Formula & System & Theory & Result \\
\hline
gaseous SiMe(OH)⁺ & doublet, cation of: hydroxo(methyl)silicon & ωB97X-D3(BJ) & R_Si–C 1.852 angstrom; R_Si–O 1.581 angstrom; C–Si–O angle 114 ° \\
the intermediate in the aqueous cleavage of the Si-C bond of SiF-CH2 at a corner of the cage Si4(CH2)6, whose other corners bear H (a cluster model of SiC) by HF & 3 further explicit waters, etchant at 1 mol/L, associative path; at this point: adduct & B3LYP-D4/C-PCM & Si-C bond distance (bond to the leaving group) 1.977 angstrom \\